DFT results

According to PBEsol, a neutral Ni vacancy (V_Ni) in tetragonal Zr4NiSn (P4/mcc) (24-atom cell, chemical potentials of the pure elements) has a ΔEf of 2.07 eV.